Simulation summary

| Crystal | Symmetry | Case | Method | Remark | Result |
|---|---|---|---|---|---|
| bare Ir(111) surface | - | ordered monolayer of the phosphonic acid C11H25O4P (R-PO(OH)2 → RPO3H* + ½ H2, R = 11-hydroxyundecyl), 1-molecule cell, 5.24 molecules/nm² | r2SCAN+rVV10 on rev-vdW-DF2 geometries | this kind of calculation missed its lab check; such changes were mostly too negative | change in work function on coating -2.36 eV |
| W(110), with half a layer of O in threefold hollows (2×1) | - | surface W atom (bonded to 2 O and 10 W, and to N of the adsorbate; 1.0 Å below the adsorbate-free surface's top heavy atom) beside the adsorbed product of the step Hf(NMe2)4 → Hf(NMe2)3* + NMe2*, coverage 0.88 per nm² | r2SCAN on r2SCAN+rVV10 geometries | the product may have lower forms | Bader charge of W (ground state) 0.85 e; Bader charge of W (with the core hole, counting its charge) 0.31 e |
| the reactant complex of the gas-phase ligand exchange RhHCl2 + BH3 → RhH2Cl + BH2Cl | - | triplet | ωB97X-D3(BJ) | - | H-B Mayer bond order (additional bond between the two reactants) 0.58; total Hirshfeld charge on the first reactant's atoms 0.05 e; net spin population on the first reactant's atoms 1.78 |
| the reaction RuF* + H* → Ru* + HF* on Al/Ru-terminated RuAl(110) | - | - | optB88-vdW//rev-vdW-DF2 | this method puts whole depositions too far uphill | reaction energy (each species adsorbed separately) 1.47 eV |
| (2×1)-reconstructed Si(100) surface with each dimer capped by one OH and one H and all OH on the same side of the row | - | band of the Si-O stretch of OH bonded to Si (mixed with the bend of OH bonded to Si; one mode per cell) at the reacting site after the step O-H* + HfCl4 → O-HfCl3* + HCl, computational cell 1.2 nm² in area | PBEsol | not checked against measurements; the product may have lower forms | infrared intensity (per cell, field normal to the surface) 32 km/mol |
| monoclinic O2Zr | No. 14 | Ta_{Zr}–Y_{Zr} complex, charge -1, spin 1/2, about C1 symmetry, nucleus: Zr with 7 O at 2.05 to 2.28 Å, 3.43 Å from the atom with the most spin | DD-PBE0 on HSE06 geometries | not checked against measurements | quadrupole coupling eQVzz/h of ⁹¹Zr -23.4 MHz |
| beta-N4Si3 | - | Si_{N}–Ti_{Si} complex, charge +3, spin 1, on the N site with 3 Si at a mean 1.74 Å, about Cs symmetry, nucleus: Si with 4 N at 1.72 to 1.78 Å, 3.99 Å from the atom with the most spin, mean of 2 alike | r2SCAN on HSE06 geometries | the isotropic part lacks core polarization | isotropic ²⁹Si hyperfine coupling a -5.82 MHz; axial ²⁹Si hyperfine coupling b (A∥ = a + 2b) -0.50 MHz |
| gas-phase dissociative ionization e⁻ + Hf(OMe)4(py) → Hf(OMe)4 + pyridine⁺ + 2 e⁻ | - | py: pyridine | ωB97M-V//ωB97X-D3(BJ) | not checked against measurements | thermochemical threshold energy at 0 K 9.79 eV |
| clean a-Al2O3 slab | - | C atom (in CH3; bonded to 3 H, and to Al of the surface) of reacted GaMe3 (split into C2H6Ga (on O) and CH3 (on Al)), adsorption density 0.90 nm⁻² | PBEsol ΔSCF on r2SCAN+rVV10 geometries | its lab check passed, but had no case like this; one small patch, and a learned potential made the glass; other products may be lower | core-level C 1s binding energy (from the vacuum level of the adsorbate-free surface, calibrated to one measured line) 288.89 eV |
| SiH3(NMe2) adsorbed on Ge(100)-(2×1), with one SH and one H on each dimer, and every SH on the same side of the row | - | coverage 0.78 per nm², reacted: SiC2H10N (with H from the surface, unbound) | RPBE-D3//r2SCAN+rVV10 | not checked against measurements; other products may be lower | reactive adsorption energy from the gas (negative if exothermic) -0.61 eV |
| Cr at the Σ5 (210)[001] symmetric tilt grain boundary in fcc Cu | - | one solute atom per 0.86 nm² | PBEsol | the same calculation in r2SCAN missed its lab check | segregation energy from a substitutional site in bulk Cu (negative if bound) (most stable site) -0.21 eV |
| (100)-(2×1) Si0.5Ge0.5 with one F on each dimer atom | - | etch step F2(g) → F (on a further Si and a further Ge) + F (on the site's own Ge), with the surface's Si-Ge parted (the first reaction of F2 near the Ge-Ge back bond of (*Ge)GeF3; once the site has reacted with 2 F2), periodic surface cell, 1.22 nm² in area | r2SCAN+rVV10 | one random arrangement of the alloy; the saddle may be that of another motion | zero-point correction to the activation barrier (from the adsorbed state) -0.01 eV; zero-point correction to the transition-state energy (relative to the separated reactants) 0.01 eV |
| clean (100) facet of the cubic polymorph of TaN (distorted structure) | - | surface Ta atom (bonded to 5 N, and to Cl of the adsorbate; 0.5 Å below the adsorbate-free surface's top heavy atom) beside reacted SiH3Cl (split into SiH2 (on N and Ta), H (on Ta) and Cl (on Ta)), adsorption density 0.65 nm⁻² | RPBE ΔSCF on r2SCAN+rVV10 geometries | its lab check passed, but had no case like this; the thin slab distorts; the surface is metastable, as it has a lower form; the slab is probably too thin, so it may be 0.4 eV off; its calibration, in a metal, may not carry over; other products may be lower | core-level Ta 4f7/2 binding energy (from the Fermi level, calibrated to one measured line) 23.86 eV |
| anatase TiO2 with 1 La for Ti and 1 Sb for Ti in 16 formula units | - | lowest arrangement found, stress-free, space group Pm, the ideal anatase cell's axes a ≤ b | LDA | the same calculation in PBEsol on the r2SCAN+rVV10 structure missed its lab check; functionals give different space groups | optical permittivity along a 6.28; optical permittivity along b 6.34; optical permittivity along c 5.75 |
| elementary step cyclo[CH2CHCHCH2CHCHCHCH]* → cyclo[CCH2CHCHCHCHCH2CH]* + H* on the Al/Cu-terminated θ-CuAl2(101) surface | - | - | rev-vdW-DF2 | - | C-H distance in the transition state (breaking bond) 1.67 Å; magnitude of the transition state's imaginary frequency (rigid slab) 1178 cm-1; net Bader charge on the adsorbate in the transition state -2.09 e; zero-point correction to the forward barrier -0.20 eV |
| clean a-HfO2 slab | - | surface O atom (bonded to H and 2 Hf; donating an H bond to O; 0.2 Å above the adsorbate-free surface's top heavy atom) beside reacted acetylacetone (enol) (split into C5H7O2 (on Hf) and H (on O)), adsorption density 0.84 nm⁻² | HSE06 ΔSCF on r2SCAN+rVV10 geometries | its lab check passed, but had no case like this; one small patch, and a learned potential made the glass; other products may be lower | core-level O 1s binding energy (from the vacuum level of the adsorbate-free surface, calibrated to one measured line) 537.52 eV; core-level O 1s binding-energy shift (relative to the substrate's own line) 1.90 eV |
| 3C-CSi | No. 216 | C_{Si}–C_{Si} complex, 3C polytype, charge +1, Cs symmetry, atom: the defect's C with the shorter distance to its nearest C, with 3 C as neighbours | r2SCAN | - | on-site force constant (stiffest axis, with all other atoms held) 29.9 eV/Å²; on-site force constant (middle axis, with all other atoms held) 29.2 eV/Å²; on-site force constant (softest axis, with all other atoms held) 15.4 eV/Å² |
| ferroelectric Pca2_1 HfO2(111) film sandwiched between Ru(0001) electrodes under short-circuit conditions | - | 6 cation planes thick, hcp Ru strained to fit the film, abrupt single-domain model, polarization counted from cubic fluorite, with 1 O added for each outermost cation at its top interface, polarized away from the top interface | r2SCAN+rVV10 | not checked against measurements | out-of-plane electric field in the film (negative if it opposes the polarization) -4.6 MV/cm |
| clean Al(111) surface | - | C atom (in CO; bonded to O, and to 3 Al of the surface) of the adsorbed product of the step Co(C5H5)(CO)* → Co(C5H5)* + CO* (earlier: CoCp(CO)2 dissociates at its bond to CO), adsorption density 0.91 nm⁻² | RPBE ΔSCF on r2SCAN+rVV10 geometries | its lab check passed, but had no case like this; the product may have lower forms | core-level C 1s binding energy (from the Fermi level, calibrated to one measured line) 284.47 eV |
| Cl/GaAs(110) at a coverage of 3.0 atoms/nm² on the initially bare surface | - | recoil ejection of As from the surface, kick along the outward normal to the As atom, which has 2 As-Ga and 1 As-As bonds to the surface and lies 0.50 Å below the highest atom, 1.35 nm² cell at 0 K, one trajectory after a recoil of 6.337 eV | r2SCAN molecular dynamics | - | magnetic moment within the As's atomic spheres (at 14.42 fs) 0.00 μB; magnetic moment within the As's atomic spheres (at 27.38 fs) 0.00 μB; magnetic moment within the As's atomic spheres (at 47.23 fs) 0.61 μB; magnetic moment within the As's atomic spheres (at 73.39 fs) 1.12 μB; magnetic moment within the As's atomic spheres (at 104.65 fs) 1.20 μB; magnetic moment within the As's atomic spheres (at 140.37 fs) 1.25 μB |
| pristine (110) facet of AlAs | - | reaction H2Se(g) → SeH* + H* (dissociative adsorption; SeH goes to the Al atom and H to the As atom) at two bonded surface atoms (bare Al and bare As), simulation box cross-sectional area: 1.36 nm2 | transition-state theory on RPBE//r2SCAN+rVV10 | r2SCAN+rVV10 missed its lab check on barriers | log10 of the rate of crossing the barrier in s⁻¹ (from the gas at 1 Torr, per free site, 400 °C) 0.6; log10 of the rate of crossing the barrier in s⁻¹ (from the gas at 1 Torr, per free site, 550 °C) 1.0; log10 of the rate of crossing the barrier in s⁻¹ (from the gas at 1 Torr, per free site, 700 °C) 1.3; log10 of the rate constant of crossing the barrier in s⁻¹ (from the adsorbed state, 400 °C) 8.4; log10 of the rate constant of crossing the barrier in s⁻¹ (from the adsorbed state, 550 °C) 9.3; log10 of the rate constant of crossing the barrier in s⁻¹ (from the adsorbed state, 700 °C) 9.9 |
| reaction Ni(acac)2(g) + 5 Al(CH3)3(g) + 2 H2(g) → NiAl3(s) + 2 AlH2(acac)(g) + 15 CH3(g) | - | acac: acetylacetonate | RPBE//rev-vdW-DF2 | this method missed its lab check, putting depositions too far uphill | electronic reaction energy 20.97 eV; reaction free energy with each gas at 1 bar (200 °C) 13.83 eV; reaction free energy with each gas at 1 bar (300 °C) 12.61 eV; reaction free energy with each gas at 1 bar (400 °C) 11.40 eV |
| bare (10-10) face of GaN | - | F atom (in C5HF6O2; bonded to C; F-C 1.34 Å; one of 3 alike) of reacted hexafluoroacetylacetone (enol) (split into C5HF6O2 (on Ga and N) and H (on N)), adsorption density 1.01 nm⁻² | r2SCAN+rVV10 | other products may be lower | height above the adsorbate-free surface's top heavy atom 2.4 Å |
| surface reaction CH3OH(ads) → CH3(ads) + OH(ads) on CH2CHCHCH2-covered Mo(110) (1.8 CH2CHCHCH2 per nm²) | - | slab area 1.12 × 10⁻¹⁴ cm² per cell | rev-vdW-DF2 | this method missed its lab check on clean surfaces' barriers; the layer has a lower arrangement that the search missed; any barrier to entering the layer is left out | energy of the transition state relative to the gas-phase reactant 0.27 eV |